Simulation summary

Calculations on a germanium-for-aluminum substitution paired with a vacant nitrogen site (Ge_{Al}–Va_{N}) in wurtzite aluminium nitride (charge -1, spin 1/2, about Cs symmetry, nucleus: Al with 4 N at 1.89 to 1.90 Å, 3.27 Å from the atom with the most spin, mean of 2 alike) with HSE06 (remark: this charge is never the stable one; the isotropic part lacks core polarization) yield an aluminum-27 A-tensor principal value closest to zero of 16.2 MHz, a principal ²⁷Al hyperfine coupling of second-largest magnitude of 16.3 MHz and a largest-magnitude principal value of the ²⁷Al hyperfine tensor of 19.8 MHz.